crystal	space group	system	functional	remark	result
TaNi2	I4/mmm	-	r2SCAN	-	formation energy -0.32 eV per atom
Li3BaHoO4	C2/m	-	r2SCAN	-	formation energy -2.66 eV per atom
TaBF8	C2/m	-	r2SCAN+rVV10	-	net magnetic moment 0.00 μB per atom
Ti2MoFe4Sn	P4/mmm	-	r2SCAN	-	volume 14.0 Å³ per atom
FeAlTeO6	P-421m	-	r2SCAN	-	volume 10.2 Å³ per atom
Cr4Ti5Si3O20	P1	-	r2SCAN+U	-	bulk modulus 158 GPa
AuInMoS4	P2	-	r2SCAN+rVV10	-	volume 22.6 Å³ per atom
Y4GeN3	P63/mmc	-	r2SCAN	-	volume 16.9 Å³ per atom
ordered ZnTe0.5Se0.5	Pna21	-	r2SCAN+rVV10	-	shear modulus 27 GPa; Young's modulus 70 GPa
Mg2NiP2	P21/m	-	r2SCAN+rVV10	-	net magnetic moment 0.00 μB per atom
MgSi5	P31m	-	r2SCAN	-	net magnetic moment 0.00 μB per atom
ReBrCl3	Pbca	-	r2SCAN+rVV10	-	formation energy -0.76 eV per atom
dicalcium silicate	P-42m	-	r2SCAN	-	calculated band gap 4.06 eV
BaCeCl5	C2/c	-	r2SCAN+U	the magnetic order is undecided	largest atomic moment 0.99 μB; magnetisation 0.06 T; lead of parallel spins over the best other order 0.0 meV per magnetic atom
Cs4ON10(001) slab	C2	-	r2SCAN+rVV10	perhaps lowered by a distortion	surface energy 0.30 J/m²
ErHfZnSi2	Pmm2	-	r2SCAN	-	formation energy -0.71 eV per atom
AgCuHgSiS4	I-4	-	HSE06	-	calculated least direct gap 1.46 eV
V2OCl4	P2	-	r2SCAN+U+rVV10	-	largest atomic moment 2.51 μB; magnetisation 0.00 T; lead of parallel spins over the best other order -12 meV per magnetic atom
AgAl3O5	P21/m	-	r2SCAN	-	density 4.98 g/cm³; energy above competing phases 32 meV/atom; cohesive energy 5.87 eV/atom
La4Fe5Ru	C2/m	double counting: fixed, bands: r2scan, kelvin: 600	r2SCAN+DMFT at 600 K with a fixed double counting	-	magnetic ions' share of the states at the poorer edge of the gap by DMFT, taken as 0 if there is no gap or a wide band sets it 0.00 %
Cu2NiWS6	P21	-	r2SCAN+rVV10	-	calculated band gap 0.00 eV
FeRuSi	Cmcm	-	r2SCAN	-	density 8.23 g/cm³; cohesive energy 5.56 eV/atom; states at Fermi level 0.586 per eV per atom
ordered Ge0.25Si0.75	Pmma	-	r2SCAN	-	volume 20.8 Å³ per atom
Ti2VAl	P42/mmc	-	r2SCAN	-	density 4.51 g/cm³; energy above competing phases 82 meV/atom; cohesive energy 4.62 eV/atom; states at Fermi level 1.07 per eV per atom